Simulation summary

elemental tantalum (Im-3m, cubic), point defect Hf_Ta by DFT-r2SCAN -> partial charge on hafnium from Bader analysis 0.93 e, magnetic moment on the Hf atom 0 Bohr magnetons, defect relaxation volume 3.5 Å³, minimum Hf-Ta distance 2.92 angstrom
stannic sulfide(0001) slab (P-3m1, trigonal), 1T, 17.9 Å slab relaxed in the 1×1 in-plane cell, split between atomic planes 3.03 Å apart, S on both outer faces, top-layer S atom by r2SCAN+rVV10 -> z − z_bulk (z along the outward surface normal) 0.00 angstrom, displacement parallel to the surface from the ideal bulk site 0.00 angstrom, q_Bader -0.84 e, minimum S-Sn distance 2.572 angstrom